Simulation summary

[r2SCAN+rVV10] KV3Te3 in P-1: net magnetic moment = 0.00 μB per atom
[r²SCAN] MoBe3ZnN4 in R3m, #160: net magnetic moment = 0.00 μB per atom
[r²SCAN] Co3ScBa in P3m1, #156 (remark: the magnetic order is undecided): net magnetic moment = 0.81 μB per atom
[r²SCAN] BaCu3PSe5 in P63/mmc: net magnetic moment = 0.02 μB per atom
[r²SCAN] Cu2PtRuO5 in P2/m: net magnetic moment = 0.11 μB per atom
[r²SCAN] CuBa2Te3 in P1, #1: net magnetic moment = 0.00 μB per atom
[r²SCAN] Sn3Mn5Zr2 in P3m1, #156 (remark: the magnetic order is undecided): net magnetic moment = 0.22 μB per atom
[r²SCAN] RuMnAs in Pnma, #62: net magnetic moment = 0.00 μB per atom [lab value: RuMnAs (Fe2P type, P-62m): saturation moment per atom = 1.3 μB]
[r²SCAN] SnGeC in P-3, #147 (remark: the magnetic order is undecided): net magnetic moment = 0.03 μB per atom
[r2SCAN+rVV10] TiPt3Sb5 in P21 (remark: the magnetic order is undecided): net magnetic moment = 0.05 μB per atom
[r²SCAN] Mg2Fe2Re2O9 in P-3c1: net magnetic moment = 0.00 μB per atom
[r2SCAN+U] MoIn3O6 in Ia-3, #206: net magnetic moment = 0.00 μB per atom
[r2SCAN+U] MoCrSc2N4 in Cc, #9: net magnetic moment = 0.00 μB per atom
[r²SCAN] NiLaB in P63/mmc, #194: net magnetic moment = 0.00 μB per atom
[r²SCAN] fluorite-type MgF2: net magnetic moment = 0.00 μB per atom
[r2SCAN+rVV10] La2WO7 in P21/c, #14: net magnetic moment = 0.00 μB per atom